Simulation summary

| crystal | space group | case | theory | remark | result | expt. |
|---|---|---|---|---|---|---|
| skutterudite IrAs₃(301) surface | - | - | DFT-r2SCAN | may be polar | surface formation energy 1.45 J m-2 | - |
| Y₂O₂(O₂) | C2/m | (010) slab, slab: large | the study of adsorption in HSE06+D4 (starting from r2SCAN's structures) | - | HSE06-D4 adsorption energy of OH 0.47 eV | - |
| SbTe2 | P-3m1 | (01-11) surface | r2SCAN+rVV10 | - | work function Φ 4.74 eV | - |
| MgMo3S4 | P-1 | - | r2SCAN+rVV10 | - | D_calc 5.22 g/cm^3; energy above the convex hull of competing phases -9 meV atom⁻¹; atomisation energy per atom 5.01 eV/atom | - |
| Ni₈Si₂P(001) surface | C2/m | NM calculation | DFT-r2SCAN | - | surface formation energy 2.18 J m-2 | - |
| ZnBeSi₂N₄ | Pc | - | DFT-r2SCAN | - | EST(h⁺) 0.11 eV; depth of the hole polaron level 0.61 eV | - |
| BiHgO₃(011̄4) surface | R3̄c | - | DFT-r2SCAN | - | work function Φ 4.93 eV | - |
| Ti3NiZn2 | P-3m1 | - | r2SCAN+rVV10 | - | D_calc 6.33 g/cm^3; energy above the convex hull of competing phases 60 meV atom⁻¹; atomisation energy per atom 4.09 eV/atom; density of states at the Fermi level 0.52 per eV per atom | - |
| RbAlI₃(101) surface | P2₁/c | - | r2SCAN+rVV10 | - | surface formation energy 0.18 J m-2 | - |
| CaMgSi₂N₄ | I4̄ | - | DFT-r2SCAN | - | net magnetization 0.00 μB per atom | - |
| SrCd15Zn16Se32 | I-4m2 | - | HSEsol | - | mean atomic volume 25.3 Å³ per atom | - |
| BaMg2P2 | P-3m1 | - | derived from a search for surface states (r2SCAN+rVV10) | - | surface band gap as a percentage of the bulk gap at the semi-local level 100 % | - |
| TlAl₇Si₁₆O₄₀(O₂)₄ | P1 | - | r2SCAN+rVV10 | - | shear elastic modulus 35 GPa; elastic modulus (E) 89 GPa | - |
| wurtzite GaAs | P63mc | - | DD-r2SCANH with spin-orbit coupling | - | calculated band gap Eg 1.37 eV | GaAs (cubic, F-43m): band gap 1.4 eV (298 K) |
| MoRuP | Pnma | - | r2SCAN+rVV10 | - | D_calc 9.42 g/cm^3; energy above the convex hull of competing phases -43 meV atom⁻¹; atomisation energy per atom 5.99 eV/atom; density of states at the Fermi level 0.41 per eV per atom | - |
| Ni₃₆Ga₄B₃₂S | Pm | NM calculation | DFT-r2SCAN | - | E_f -0.19 eV/atom | - |
| ordered Ga₀.₁₂₅Al₀.₈₇₅N | Cm | - | DFT-HSE06 | - | D_calc 3.66 g/cm^3; energy above the convex hull of competing phases 3 meV atom⁻¹ | - |
| NaGaSiO₄ | Pna2₁ | - | DFT-r2SCAN | - | high-frequency dielectric constant ε∞ (r2SCAN) 2.53 | - |
| CdSc₂S₄ thiospinel | - | - | r2SCAN+rVV10 | - | shear elastic modulus 26 GPa; elastic modulus (E) 70 GPa | - |
| NiAs-type VP(202̄1) surface | - | - | DFT-PBEsol | - | work function Φ 4.83 eV | - |
| Sr₃(AsO₄)₂ | R3̄m | - | DFT-HSE06 | - | calculated band gap Eg 6.23 eV | - |
| Co3Al2B2 | Cmmm | (061) surface, slab: large | learned potential, on a structure that it relaxed and DFT didn't | - | O adsorption energy from a machine-learned potential (geometry optimized with that potential, not DFT) -1.01 eV | - |
| K₃Au₃I₈ | C2/c | - | r2SCAN+rVV10 | - | E_f -0.76 eV/atom | - |
| C11b FeAl₂ | - | - | DFT-r2SCAN | - | D_calc 4.82 g/cm^3; energy above the convex hull of competing phases -22 meV atom⁻¹; atomisation energy per atom 4.22 eV/atom; density of states at the Fermi level 0.01 per eV per atom | - |